First-principles data

crystal & space group & method & result \\
\hline
Fr$_{2}$SnPoS$_{2}$ & C2/m, No. 12 & r2SCAN+rVV10 & VBM-referenced center of mass of the occupied S 3p partial DOS -2.12 eV \\
Cs2LiGdBr6 & Fm-3m & r2SCAN+rVV10 & VBM-referenced center of mass of the occupied Br 4p partial DOS -1.19 eV \\
Ga2 Na2 Se3 Te1 & C2 & r2SCAN+rVV10 & VBM-referenced center of mass of the occupied Te 5p partial DOS -1.50 eV; n(Se 4p) per atom summed over filled states 4.7; VBM-referenced center of mass of the occupied Se 4p partial DOS -1.95 eV \\
RbNa$_{2}$TlI$_{4}$ & P2/m, No. 10 & r2SCAN+rVV10 & VBM-referenced center of mass of the occupied I 5p partial DOS -1.27 eV \\
Cs$_{2}$PbZnCl$_{6}$ & Fm$\bar{3}$m, No. 225 & r2SCAN+rVV10 & VBM-referenced center of mass of the occupied Zn 3d partial DOS -5.73 eV; n(Cl 3p) per atom summed over filled states 5.6; VBM-referenced center of mass of the occupied Cl 3p partial DOS -2.04 eV \\
CsAg2TaS4 & Ama2 & r2SCAN+rVV10 & VBM-referenced center of mass of the occupied S 3p partial DOS -2.64 eV \\
RbSnSeS2 & P-1 & r2SCAN+rVV10 & VBM-referenced center of mass of the occupied Se 4p partial DOS -1.62 eV; n(S 3p) per atom summed over filled states 4.6; VBM-referenced center of mass of the occupied S 3p partial DOS -2.48 eV \\
Sr2GeAs2 & P21/c & r2SCAN+rVV10 & VBM-referenced center of mass of the occupied As 4p partial DOS -1.85 eV \\
Rb$_{2}$Ag$_{2}$SiS$_{4}$ & C2/c, No. 15 & r2SCAN+rVV10 & VBM-referenced center of mass of the occupied S 3p partial DOS -2.36 eV \\
RhSiTe$_{3}$ & R$\bar{3}$, No. 148 & r2SCAN+rVV10 & VBM-referenced center of mass of the occupied Te 5p partial DOS -3.06 eV \\
LiHgPaCl$_{6}$ & P$\bar{3}$1c, No. 163 & r2SCAN+rVV10 & VBM-referenced center of mass of the occupied Cl 3p partial DOS -3.03 eV \\
MgIn2Se2S2 & R-3m & r2SCAN+rVV10 & VBM-referenced center of mass of the occupied S 3p partial DOS -1.67 eV \\